Simulation summary

Task: estimate the DFT-PBEsol result for rhombohedral TaAgP2 [No. 166] (at 5 GPa).
Answer: ⟨vF⟩ 4.055 10⁵ m/s